At the r²SCAN level, an In atom (bonded to 5 O; 3.49 Å from the defect) at an O vacancy (charge 0; the missing O was bonded to 2 In and 1 Ga; nearest metals In at 2.4 Å, In at 2.5 Å, Ga at 3.1 Å, Ga at 3.4 Å and In at 3.5 Å) in amorphous InGaZnO4 with a low mass density of 5.24 g cm⁻³ (remark: such values missed their lab check, which had only other elements; a learned potential made the glass; the sign means little, as η is near 1) shows a ¹¹⁵In C_Q of 183 MHz and a quadrupolar asymmetry parameter ηQ of 0.99.